DFT results

crystal & symmetry & theory & result \\
\hline
Am2ReO5 & I4/m & r2SCAN shifted to the HSE06 gap & n$_{⊥c}$ (λ = 589 nm) 3.41; refractive index for 589 nm light polarised parallel to the c-axis 3.59 \\
Ba3SrSn2 & Ibam & r2SCAN shifted to the HSE06 gap & index of refraction for a-polarized light (589 nm) 3.62; n$_{b}$(589 nm) 3.01; refractive index for 589 nm light polarised parallel to the c-axis 3.47 \\
C6H11N7O4 & P-1 & r2SCAN+rVV10 shifted to the HSE06 gap & RI at 589 nm (vibration direction 10° from a) 1.51; n (λ = 589 nm, E nearly ⊥ ab) 1.89; principal refractive index at 589 nm (31° from b) 1.95 \\
BaGaSb$_{3}$ & Cc, no. 9 & r2SCAN+rVV10 shifted to the HSE06 gap & n$_{b}$(589 nm) 4.15; RI at 589 nm (vibration direction 13° from a) 3.80; n at 589 nm along the indicatrix axis 10° from the crystallographic c axis 4.83 \\
CsCuCo$_{2}$Cl$_{8}$ & R$\bar{3}$, no. 148 & r2SCAN+U+rVV10 shifted to the HSE06 gap & n$_{⊥c}$ (λ = 589 nm) 1.74; refractive index for 589 nm light polarised parallel to the c-axis 1.31 \\
C$_{8}$H$_{24}$N$_{7}$Ta & C2/m, no. 12 & r2SCAN+rVV10 shifted to the HSE06 gap & n$_{b}$(589 nm) 1.77; RI at 589 nm (vibration direction 16° from a) 1.82; n at 589 nm along the indicatrix axis 36° from the crystallographic c axis 1.97 \\
CaMg2Ti2O7 & Imm2 & r2SCAN shifted to the HSE06 gap & index of refraction for a-polarized light (589 nm) 2.11; n$_{b}$(589 nm) 2.04; refractive index for 589 nm light polarised parallel to the c-axis 2.08 \\
YbMnF$_{6}$ & P$\bar{1}$, no. 2 & r2SCAN+U shifted to the HSE06 gap & RI at 589 nm (vibration direction 14° from a) 1.51; n at 589 nm along the indicatrix axis 15° from the crystallographic c axis 1.52; refractive index at 589 nm nearly normal to the ac plane 1.72 \\
CH$_{7}$NO & Pbca, no. 61 & r2SCAN+rVV10 shifted to the HSE06 gap & index of refraction for a-polarized light (589 nm) 1.49; n$_{b}$(589 nm) 1.51; refractive index for 589 nm light polarised parallel to the c-axis 1.50 \\
SrPbS$_{2}$ & P4/mmm, no. 123 & r2SCAN shifted to the HSE06 gap + spin-orbit coupling & n$_{⊥c}$ (λ = 589 nm) 3.54; refractive index for 589 nm light polarised parallel to the c-axis 3.64 \\
C$_{16}$H$_{17}$N$_{3}$O$_{3}$ & P$\bar{1}$, no. 2 & r2SCAN+rVV10 shifted to the HSE06 gap & principal refractive index at 589 nm (32° from b) 1.67; RI at 589 nm (vibration direction 23° from a) 1.76; n at 589 nm along the indicatrix axis 40° from the crystallographic c axis 1.85 \\
LiSc(CN$_{2}$)$_{2}$ & Pbcn, no. 60 & r2SCAN shifted to the HSE06 gap & index of refraction for a-polarized light (589 nm) 2.62; n$_{b}$(589 nm) 1.79; refractive index for 589 nm light polarised parallel to the c-axis 1.81 \\
ZnScInSe$_{3}$ & Cmcm, no. 63 & r2SCAN+rVV10 shifted to the HSE06 gap & index of refraction for a-polarized light (589 nm) 3.37; n$_{b}$(589 nm) 3.48; refractive index for 589 nm light polarised parallel to the c-axis 3.44 \\
CrCmOS$_{2}$ & C2/m, no. 12 & r2SCAN shifted to the HSE06 gap & RI at 589 nm (vibration direction 25° from a) 2.96; n at 589 nm along the indicatrix axis 26° from the crystallographic c axis 3.25; n$_{b}$(589 nm) 3.39 \\
Ca$_{4}$AsI$_{5}$ & C2/m, no. 12 & r2SCAN+rVV10 shifted to the HSE06 gap & n (λ = 589 nm, E nearly ⊥ ab) 2.21; RI at 589 nm (vibration direction 5° from a) 2.23; n$_{b}$(589 nm) 2.25 \\
K3BS3 & P21/c & r2SCAN+rVV10 shifted to the HSE06 gap & RI at 589 nm (vibration direction 19° from a) 1.88; n$_{b}$(589 nm) 1.91; n at 589 nm along the indicatrix axis 44° from the crystallographic c axis 2.00 \\
C$_{6}$H$_{3}$Ag$_{2}$ClO$_{4}$S & P2$_{1}$/c, no. 14 & r2SCAN+rVV10 shifted to the HSE06 gap & n at 589 nm along the indicatrix axis 44° from the crystallographic c axis 1.76; n$_{b}$(589 nm) 2.02; RI at 589 nm (vibration direction 42° from a) 2.09 \\
K2TlI3 & Immm & r2SCAN+rVV10 shifted to the HSE06 gap & index of refraction for a-polarized light (589 nm) 2.00; n$_{b}$(589 nm) 2.06; refractive index for 589 nm light polarised parallel to the c-axis 2.00 \\
RbUMoO$_{6}$ & Imma, no. 74 & r2SCAN+U shifted to the HSE06 gap & index of refraction for a-polarized light (589 nm) 2.70; n$_{b}$(589 nm) 2.36; refractive index for 589 nm light polarised parallel to the c-axis 2.79 \\
Sc$_{2}$Te$_{3}$ (scandium sesquitelluride) & Fddd, no. 70 & r2SCAN+rVV10 shifted to the HSE06 gap & index of refraction for a-polarized light (589 nm) 4.67; n$_{b}$(589 nm) 4.57; refractive index for 589 nm light polarised parallel to the c-axis 4.65 \\
Th$_{2}$N$_{3}$H & P3m1, no. 156 & r2SCAN shifted to the HSE06 gap & n$_{⊥c}$ (λ = 589 nm) 2.75; refractive index for 589 nm light polarised parallel to the c-axis 2.73 \\
C$_{4}$H$_{6}$PtS$_{6}$ & P2$_{1}$/c, no. 14 & r2SCAN+rVV10 shifted to the HSE06 gap & n at 589 nm along the indicatrix axis 18° from the crystallographic c axis 1.99; RI at 589 nm (vibration direction 41° from a) 2.64; n$_{b}$(589 nm) 2.91 \\
Na$_{2}$Mo$_{2}$O$_{7}$ (disodium dimolybdate) & Cmce, no. 64 & r2SCAN shifted to the HSE06 gap & index of refraction for a-polarized light (589 nm) 2.05; n$_{b}$(589 nm) 1.94; refractive index for 589 nm light polarised parallel to the c-axis 2.05 \\
Ca2MgSnCl8 & P2/m & r2SCAN+rVV10 shifted to the HSE06 gap & RI at 589 nm (vibration direction 38° from a) 1.84; n at 589 nm along the indicatrix axis 38° from the crystallographic c axis 1.87; n$_{b}$(589 nm) 1.90 \\